First-principles data

bare noncrystalline HfO2, reaction Ru(tmm)(CO)3 → Ru(tmm)(CO)2* + CO (Ru(tmm)(CO)3 = tricarbonyl(trimethylenemethane)ruthenium) at a full inhibitor layer of aniline (bound by aniline → C6H6N* + H*; 1.7 per nm²), less one molecule per cell,, A = 1.19 nm² per cell by rev-vdW-DF2//r2SCAN+rVV10 (remark: not checked against measurements; one patch of a glass that a learned potential made; the reference layer relaxed to a lower form) => ETS relative to the separated reactants 0.61 eV, transition-state energy relative to the adsorbed state 1.46 eV, ΔETS, inhibited minus uninhibited surface, each at its best site 0.18 eV, final-state energy with products adsorbed, relative to reactants at infinite separation 0.22 eV, energy of the separated products relative to the separated reactants 0.62 eV
clean (0001) facet of Ru, reaction Ru(EtCp)2 → C14H17Ru* + H* (by C-H scission; Ru(EtCp)2 = bis(ethylcyclopentadienyl)ruthenium) at a full inhibitor layer of butyl(dimethylamino)dimethylsilane (bound by SiMe2(nBu)(NMe2) → SiC8H20N* + ½ H2; 1.9 per nm²), A = 1.57 nm² per cell by r2SCAN+rVV10 (remark: not checked against measurements; an unconfirmed saddle; the inhibitors move aside, over an unknown barrier) => ETS relative to the separated reactants 0.23 eV, transition-state energy relative to the adsorbed state 1.02 eV, ΔETS, inhibited minus uninhibited surface, each at its best site 2.52 eV
clean (110) facet of W, reaction HfCp2Cl2 → C10H9Cl2Hf* + H* (by C-H scission; HfCp2Cl2 = dichlorobis(cyclopentadienyl)hafnium) at a full inhibitor layer of butanethiol (bound by BuSH → C4H9S* + ½ H2; 6.1 per nm²), less one molecule per cell,, A = 1.48 nm² per cell by rev-vdW-DF2//r2SCAN+rVV10 (remark: not checked against measurements; the inhibitors move aside, over an unknown barrier; the reference layer relaxed to a lower form) => ETS relative to the separated reactants 2.28 eV, transition-state energy relative to the adsorbed state 2.83 eV, ΔETS, inhibited minus uninhibited surface, each at its best site 4.15 eV, final-state energy with products adsorbed, relative to reactants at infinite separation 1.50 eV
bare TiN(100) surface, reaction Mo(cht)(CO)3 → Mo(cht)(CO)2* + CO* (Mo(cht)(CO)3 = tricarbonyl(cycloheptatriene)molybdenum) at a full inhibitor layer of pyridine (bound by pyridine → C5H4N* + ½ H2; 4.5 per nm²), A = 1.78 nm² per cell by r2SCAN+rVV10 (remark: not checked against measurements; from a constrained structure, not a true saddle) => ETS relative to the separated reactants 6.03 eV, ΔETS, inhibited minus uninhibited surface, each at its best site 7.08 eV